r2SCAN gives SrCuBi (P-6m2, no. 187) a V/N of 28.1 Å3/atom.
r2SCAN gives Cr2Pd3Ir3 (Fmmm, no. 69) a V/N of 14.2 Å3/atom.
PET-MAD-S 1.6 (machine-learned potential) gives Pt4Ag2InGa (P4/mmm, no. 123) ((001) plane strained biaxially by +1%) a V/N of 16.3 Å3/atom.
PBEsol gives SnGe11 (C222, no. 21) ((010) plane strained biaxially by -1%) a V/N of 23.6 Å3/atom.
SevenNet-l3i5 (machine-learned potential) predicts that UFe2Si2 (I4/mmm, no. 139) ((001) plane strained biaxially by +2.25%) has a V/N of 14.8 Å3/atom.
r2SCAN predicts that HfInS2 (R-3m, no. 166) has a V/N of 24.5 Å3/atom.
mBEEF gives SrPd2AsP3 (Imm2, no. 44) ((010) plane strained biaxially by -0.8%) a V/N of 19.8 Å3/atom.
PBEsol gives Ti2FeCo9 (P4/mmm, no. 123) a V/N of 11.0 Å3/atom.